- Pb2ZrTiO6 (space group I4mm), -2.4% biaxial strain in the (001) plane, other dimensions held: PET-MAD-S 1.6 (machine-learned potential) energy relative to the unstrained structure 17.89 meV/atom, average in-plane stress (tensile positive) -9.331 GPa